1. Y₂Ni₂In (Cmmm): r2SCAN N(EF) 0.53 per eV per atom
2. lizardite-1T (Mg₃Si₂O₅(OH)₄): r²SCAN+rVV10 energy offset between the first and second valence bands 0.00 eV
3. Cs₂NaIrF₆ (Fm3̄m): r2SCAN atomic volume 16.8 A^3/atom
4. Na4NdPu3S8 (R-3m): r2SCAN hole effective mass mh* in the (001) plane 31 m₀
5. La₂NiAl (R3m): r2SCAN real part of the dielectric function at 633 nm -2.3, imaginary relative permittivity (2nk) at 633 nm 24
6. Y₅SnBi₄ (I4/m): r²SCAN+rVV10 computed bandgap 0.00 eV
7. TaAl₂ (Cmcm): r2SCAN N_5d(EF) of Ta in states/(eV·Ta atom) 0.55, N_3p(EF) of Al in states/(eV·Al atom) 0.10
8. Pd₅Sn₃ (Cmmm): r2SCAN imaginary dielectric function ε2 (interband only) at 0.5 eV 50, imaginary dielectric function ε2 (interband only) at 0.75 eV 32, imaginary dielectric function ε2 (interband only) at 1 eV 24, imaginary dielectric function ε2 (interband only) at 1.25 eV 20, imaginary dielectric function ε2 (interband only) at 1.5 eV 20, imaginary dielectric function ε2 (interband only) at 2 eV 15
9. Sc₂Pt₂Ga₃Sn (Cm): r2SCAN 4p orbital population per Ga atom (occupied states) 2.4, band center ε_4p − EF of occupied Ga states -3.77 eV, 5s orbital population per Sn atom (occupied states) 1.3, band center ε_5s − EF of occupied Sn states -8.39 eV, 5p orbital population per Sn atom (occupied states) 2.8, band center ε_5p − EF of occupied Sn states -3.92 eV
10. PdBiSb (F4̄3m): r²SCAN+rVV10 N(EF) 0.27 per eV per atom
11. ScPdGa4 (Cmcm): r2SCAN enthalpy of formation -0.52 eV atom⁻¹
12. SrZnGa (Imm2): r2SCAN elastic modulus c44 30.3 GPa, elastic modulus c55 43.9 GPa, elastic modulus c66 27.4 GPa
13. CoRuP (F4̄3m): r2SCAN L* (CIELAB colour) 79, CIELAB a* (+ red, − green) -1, CIELAB b* (+ yellow, − blue) 11, C* value in CIELAB color space 11
14. Ca₅Ga₂Al₃Sn (P6̄m2): r2SCAN small-sphere absorption in water over the 400–700 nm range 15 μm²/μm³, small-sphere absorption in water over the 700–1350 nm range 4.4 μm²/μm³
15. Tl₂InUS₄ (P2/m): r²SCAN+rVV10 density of states at the Fermi level with spin-orbit coupling 0.30 per eV per atom
16. BaCuCrF₇ (Cc): r²SCAN+U elastic modulus c11 129 GPa, elastic modulus c12 42.8 GPa, elastic modulus c13 53.0 GPa, elastic modulus c22 108 GPa, elastic modulus c23 60.4 GPa, elastic modulus c33 81.0 GPa
17. YCuSi₂ (P2₁/m): r2SCAN average partial charge on yttrium by Bader partitioning 1.67 e, average partial charge on copper by Bader partitioning -0.58 e, average partial charge on silicon by Bader partitioning -0.54 e
18. C₁₆H₁₀O₄ (P2₁/c): r²SCAN+rVV10 2p orbital population per C atom (occupied states) 2.6, band center ε_2p − E_VBM of occupied C states -5.89 eV, 1s orbital population per H atom (occupied states) 0.7, band center ε_1s − E_VBM of occupied H states -7.63 eV, 2p orbital population per O atom (occupied states) 4.0, band center ε_2p − E_VBM of occupied O states -6.61 eV
19. ZrInBi2 (P4/mmm): r²SCAN+rVV10 average partial charge on zirconium by Bader partitioning 1.27 e, average partial charge on indium by Bader partitioning 0.10 e, average partial charge on bismuth by Bader partitioning -0.68 e
20. CsRe3Se4Br2 (P21/c): r²SCAN+rVV10 EFG tensor eigenvalue Vzz for Cs -4.92 ×10²¹ V/m², asymmetry parameter of the electric field gradient at Cs 0.84, magnitude of the Cs quadrupole coupling constant 0.408 MHz, highest pure quadrupole resonance frequency of cesium 0.081 MHz
21. La₂NiCu (Amm2): r2SCAN 3d orbital population per Cu atom (occupied states) 9.6, band center ε_3d − EF of occupied Cu states -3.36 eV
22. La₂B₅ (C2/c): r2SCAN elastic modulus c11 196 GPa, elastic modulus c12 19.6 GPa, elastic modulus c13 79.2 GPa, elastic modulus c22 261 GPa, elastic modulus c23 34.6 GPa, elastic modulus c33 233 GPa
23. Ba₂Mg₂P₃ (C2/m): r²SCAN+rVV10 bandgap pressure coefficient αP -8.7 meV/GPa, computed band gap volume deformation potential 0.45 eV, computed direct-gap volume deformation potential aV 0.39 eV, bulk modulus B 51.0 GPa
24. Nb2(PO4)3 (Pbcn): r2SCAN magnetization M 0.06 μ_B/atom
25. TaCr₂B₆ (P6/mmm): r2SCAN enthalpy of formation -0.47 eV atom⁻¹
26. Cu₂Cr₃HfS₈ (Pmna): r2SCAN N(EF) 0.32 per eV per atom
27. InTi₂Br₈ (C2/m): r²SCAN+U+rVV10 energy separation to the next valence band of the same spin 0.33 eV
28. Ti5NiZn4 (P4/mmm): r2SCAN imaginary dielectric function ε2 (interband only) at 0.5 eV 55, imaginary dielectric function ε2 (interband only) at 0.75 eV 37, imaginary dielectric function ε2 (interband only) at 1 eV 24, imaginary dielectric function ε2 (interband only) at 1.25 eV 21, imaginary dielectric function ε2 (interband only) at 1.5 eV 21, imaginary dielectric function ε2 (interband only) at 2 eV 17
29. ScPdAg₂ (Pmmn): r2SCAN imaginary dielectric function ε2 (interband only) at 0.5 eV 39, imaginary dielectric function ε2 (interband only) at 0.75 eV 29, imaginary dielectric function ε2 (interband only) at 1 eV 28, imaginary dielectric function ε2 (interband only) at 1.25 eV 21, imaginary dielectric function ε2 (interband only) at 1.5 eV 15, imaginary dielectric function ε2 (interband only) at 2 eV 15
30. Ti₃Rh₂Pd₂ (C2/m): r2SCAN product of resistivity and electron mean free path along the least favourable axis 20.2 ×10⁻¹⁶ Ω m²
31. Pd₃Pt₂Cu₄ (C2/m): r2SCAN average partial charge on palladium by Bader partitioning -0.11 e, average partial charge on platinum by Bader partitioning -0.47 e, average partial charge on copper by Bader partitioning 0.32 e
32. MnTi₃S₆ (R3̄): r2SCAN Bader volume averaged over Mn sites 10.8 Å^3, Bader volume averaged over Ti sites 9.1 Å^3, Bader volume averaged over S sites 24.2 Å^3